Ca2Rb2AsSb [P4mm, #99] / MACE-MPA-0 (machine-learned potential) (remark: without LO-TO splitting) / highest phonon wavenumber at q = 0 (without LO–TO splitting): 189 1/cm
Y2LuLaO6 [Pm, #6] / r²SCAN / shortest O–neighbor distance in the first coordination shell: 2.172 Å / longest O–X distance (X = first-shell neighbor): 3.072 Å